First-principles data

- Pb2ZrTiO6 in R3m, Sc on Ti's site: hybrid DFT (HSE06) (remark: this charge state isn't settled) distance from the Sc atom to its nearest neighbour, O (charge +3) 2.01 Å, displacement of the Sc atom from the lattice site (charge +3) 0.23 Å, distance from the Sc atom to its nearest neighbour, O (charge -1) 2.04 Å, displacement of the Sc atom from the lattice site (charge -1) 0.06 Å
- AlN in F-43m, in tension along [110], other stresses relaxed: RPBE (remark: the same calculation in r2SCAN missed its lab check) ideal tensile strength (first peak of the true stress) 30.0 GPa
- fluorinated β-Ga2O3 (010) surface with an F coverage of 11.6 nm⁻², ligand transfer F* + CH3COCl → Cl* + CH3COF, which hands Cl to a top Ga atom (originally bonded to 3 F and 2 O), lateral cell area of 1.37 nm²: RPBE//r²SCAN+rVV10 (remark: not checked against measurements; the ligand ends on another atom; the surface is metastable, as it has a lower form) reaction energy (from the separated reactants to the separated products) -0.33 eV
- polar orthorhombic (Pca21) Hf0.5Zr0.5O2 with Ca on 6.25% of the cation sites and compensating vacancies on 3.12% of the O sites, (111) film at -2% biaxial strain, one quasi-random Hf15Zr15Ca2O62 cell, uniform polarization reversal with oxygen crossing the cation planes, through Pbcm: HSE06 on r²SCAN+rVV10 geometries (remark: not checked against measurements) switching barrier 150.8 meV per formula unit
- Ta-for-Al substitution at the Σ5 (310)[001] symmetric tilt grain boundary in IrAl of CsCl type, solute swapped for an Al atom 1.3 Å from the plane of the boundary, one per 0.85 nm² of boundary area: DFT (r2SCAN) (remark: not checked against measurements) segregation energy from a substitutional site in bulk IrAl (negative if bound) -0.67 eV
- the product complex of the gas-phase ligand exchange Mo(C2H5)Cl3 + Zn(C2H5)2 → Mo(C2H5)2Cl2 + Zn(C2H5)Cl, triplet: r²SCAN-D4//ωB97X-D3(BJ) (remark: not checked against measurements) enthalpy at 298 K relative to the separated reactants -110.9 kJ/mol
- Al at the Σ9 (114)[1-10] symmetric tilt grain boundary in fcc Ir, substituting for Ir, 0.8 solute atoms per nm²: DFT (r2SCAN) (remark: a lower structure may exist) shortest Al-Ir distance 2.54 Å, Bader charge of the Al solute 2.26 e, expansion normal to the boundary, relative to the clean one -0.02 Å
- interstitial O in amorphous Ga-Zn oxide (Ga:Zn = 1:2), at a site where it rests at charge 0 as a peroxide ion, with O bonded to Ga at 1.86 Å, Zn at 2.09 Å, and O bonded to Zn at 1.91 Å, Zn at 2.12 Å, Fermi level at the conduction band minimum, against ½O2: DFT (r2SCAN) (remark: a learned potential made the glass; not checked against measurements, and a related check on crystals missed; one site in one model) formation energy (charge 0) 1.02 eV, formation energy (charge -2) -1.33 eV
- amorphous indium gallium zinc oxide with an atomic ratio of In:Ga:Zn = 1:4:1, Ga atom (with a share of the trapped electrons; neighbours O at 1.88, 1.89 and 1.97 Å; nearest metal Zn at 2.33 Å; 3.94 Å from the defect) at interstitial H (charge -1; as a hydroxyl; nearest metals Zn at 2.4 Å, Ga at 2.5 Å, Zn at 2.6 Å, Ga at 2.6 Å and In at 3.1 Å): DFT (r2SCAN) (remark: a learned potential made the glass; metals trap two of the electrons, and in HSE06 such forms are almost never as stable as charge +1; includes a lasting rearrangement of the glass) gain of s electrons in the atom's sphere (relative to the same atom without the defect) 0.15
- splitting of surface-bound PH into adsorbed hydrogen and phosphorus atoms on Al-terminated NiAl(100): harmonic transition-state theory on rev-vdW-DF2 (remark: this method missed its lab check on barriers) log10 of the forward rate constant in s⁻¹ (200 °C) 5.5, log10 of the forward rate constant in s⁻¹ (300 °C) 6.8, log10 of the forward rate constant in s⁻¹ (400 °C) 7.7, log10 of the backward rate constant in s⁻¹ (300 °C, per site at unit coverages) 0.9
- amorphous Ga-Zn oxide (Ga:Zn = 2:1), O atom (bonded to 2 Ga and 1 Zn at 1.82 to 1.97 Å), defect-free, quenched sample 5: LAK on r²SCAN geometries (remark: such values missed their lab check; a learned potential made the glass) quadrupole coupling C_Q of ¹⁷O 3.53 MHz
- hydroxylated (-111) surface of monoclinic ZrO2 with 4.5 bridging OH groups per nm², surface Zr atom (bonded to 6 O, and to N of the adsorbate; 1.5 Å below the adsorbate-free surface's top heavy atom) beside intact adsorbed SiH(NMe2)3, 0.75 nm⁻² coverage: HSE06 ΔSCF on r²SCAN+rVV10 geometries (remark: its lab check passed, but had no case like this; its calibration, in a metal, may not carry over; a bond of the surface opens; less sure for a transition metal in a compound) core-level Zr 3d5/2 binding energy (from the vacuum level of the adsorbate-free surface, calibrated to one measured line) 185.95 eV